Cu3In2GaSe6 in P-4m2, neutral In vacancy, 24-atom cell by LDA (remark: doubtful) => net spin moment of the cell 0.008 μB, largest spin moment on one atom 0.003 μB
MnPS3, neutral P-on-Mn antisite in a sheet, 30-atom cell by GGA-PBEsol (remark: not the ground state) => theoretical gap between filled and empty levels 0.000 eV
rhombohedral RbO3Br in R3m, rhombohedral, (11-20) surface, 9.2 Å thick film by r²SCAN => mean distance to the nearest neighbour 1.923 Å, distance between the film's outermost nuclei 8.377 Å, shortest distance between two atoms 1.653 Å
monoclinic PdPTe in Cm, monoclinic, (010) surface, 9.1 Å thick film by LDA => work function 5.11 eV